CaRuSn<sub>4</sub> (space group I4/mcm, no. 140) by DFT-r2SCAN => states at Fermi level with spin-orbit coupling 0.30 per eV per atom
Ca<sub>2</sub>CoRh<sub>2</sub>Ir<sub>2</sub>B<sub>4</sub> (space group Fmmm, no. 69) by DFT-r2SCAN => states at Fermi level with spin-orbit coupling 0.35 per eV per atom, cohesive energy with spin-orbit coupling 5.79 eV/atom
Ba<sub>8</sub>Ir<sub>2</sub>Au (space group C2/m, no. 12) by DFT-r2SCAN => states at Fermi level with spin-orbit coupling 0.66 per eV per atom
Nb<sub>2</sub>Te<sub>2</sub>S (space group P2<sub>1</sub>/m, no. 11) by DFT-r2SCAN => states at Fermi level with spin-orbit coupling 0.37 per eV per atom
La<sub>2</sub>Ru<sub>3</sub>IrGe<sub>4</sub> (space group P-4m2, no. 115) by DFT-r2SCAN => states at Fermi level with spin-orbit coupling 0.41 per eV per atom
Ti<sub>4</sub>WC<sub>4</sub>N (space group R-3m, no. 166) by DFT-r2SCAN => states at Fermi level with spin-orbit coupling 0.33 per eV per atom, cohesive energy with spin-orbit coupling 7.14 eV/atom
Cr2NiIr8 (space group C2/m) by DFT-r2SCAN => states at Fermi level with spin-orbit coupling 0.93 per eV per atom, cohesive energy with spin-orbit coupling 5.81 eV/atom
IrAu8 (space group I4/mmm) by DFT-r2SCAN => states at Fermi level with spin-orbit coupling 0.55 per eV per atom
Ta<sub>3</sub>V<sub>3</sub>Sn<sub>2</sub> (space group Pmm2, no. 25) by DFT-r2SCAN => states at Fermi level with spin-orbit coupling 1.03 per eV per atom
La<sub>3</sub>AuZn<sub>3</sub> (space group Imm2, no. 44) by DFT-r2SCAN => states at Fermi level with spin-orbit coupling 0.89 per eV per atom
ScTaFe2 (space group P4/mmm) by DFT-r2SCAN => states at Fermi level with spin-orbit coupling 0.31 per eV per atom, cohesive energy with spin-orbit coupling 5.17 eV/atom
YbCd3O4 (space group Cmmm) by DFT-r2SCAN => states at Fermi level with spin-orbit coupling 0.65 per eV per atom
Pd7InAs2Te2 (space group I4/mmm) by DFT-r2SCAN => states at Fermi level with spin-orbit coupling 0.27 per eV per atom
La<sub>3</sub>CoSb (space group Pnma, no. 62) by r2SCAN+rVV10 => states at Fermi level with spin-orbit coupling 0.52 per eV per atom
Na<sub>2</sub>PdPtIn<sub>4</sub> (space group Amm2, no. 38) by DFT-r2SCAN => states at Fermi level with spin-orbit coupling 0.37 per eV per atom
TaVAl (space group Imma, no. 74) by DFT-r2SCAN => states at Fermi level with spin-orbit coupling 0.65 per eV per atom, cohesive energy with spin-orbit coupling 5.50 eV/atom
SrAu<sub>2</sub>Si<sub>2</sub> (space group I4/mmm, no. 139) by DFT-r2SCAN => states at Fermi level with spin-orbit coupling 0.42 per eV per atom
AgSn<sub>2</sub>Se<sub>3</sub>S (space group R-3m, no. 166) by r2SCAN+rVV10 => states at Fermi level with spin-orbit coupling 0.43 per eV per atom
Tl<sub>2</sub>PaNpSe<sub>4</sub> (space group P2/m, no. 10) by r2SCAN+rVV10 => states at Fermi level with spin-orbit coupling 0.49 per eV per atom
Ca<sub>3</sub>Pd<sub>2</sub>Pt (space group Cmmm, no. 65) by DFT-r2SCAN => states at Fermi level with spin-orbit coupling 0.32 per eV per atom
LaCu<sub>5</sub>Au<sub>7</sub> (space group Imm2, no. 44) by DFT-r2SCAN => states at Fermi level with spin-orbit coupling 0.30 per eV per atom
Ti<sub>3</sub>Nb<sub>3</sub>Pt<sub>2</sub> (space group R32, no. 155) by DFT-r2SCAN => states at Fermi level with spin-orbit coupling 0.54 per eV per atom, cohesive energy with spin-orbit coupling 6.05 eV/atom
HfTaN<sub>2</sub> (space group Pbcm, no. 57) by DFT-r2SCAN => states at Fermi level with spin-orbit coupling 0.28 per eV per atom, cohesive energy with spin-orbit coupling 7.31 eV/atom
CuBi (space group Pmma) by r2SCAN+rVV10 => states at Fermi level with spin-orbit coupling 0.25 per eV per atom
Zr6NiSb2 (space group P-62m) by DFT-r2SCAN => states at Fermi level with spin-orbit coupling 0.73 per eV per atom
ordered Ba<sub>2.5</sub>Sr<sub>1.5</sub>Au (space group Ibam, no. 72) by DFT-r2SCAN => states at Fermi level with spin-orbit coupling 0.79 per eV per atom
MnRuIr2 (space group I4/mmm) by DFT-r2SCAN => states at Fermi level with spin-orbit coupling 0.79 per eV per atom, cohesive energy with spin-orbit coupling 5.74 eV/atom
Y<sub>4</sub>FeSn (space group P-1, no. 2) by DFT-r2SCAN => states at Fermi level with spin-orbit coupling 0.48 per eV per atom
MgPtAl (space group Pnma) by DFT-r2SCAN => states at Fermi level with spin-orbit coupling 0.33 per eV per atom, cohesive energy with spin-orbit coupling 4.38 eV/atom
Rb3ScU2S6 (space group C2/m) by r2SCAN+rVV10 => states at Fermi level with spin-orbit coupling 0.03 per eV per atom
YbCo6Ge6 (space group P6/mmm) by DFT-r2SCAN => states at Fermi level with spin-orbit coupling 0.71 per eV per atom
Y<sub>2</sub>ThRu<sub>3</sub> (space group P-3m1, no. 164) by DFT-r2SCAN => states at Fermi level with spin-orbit coupling 0.47 per eV per atom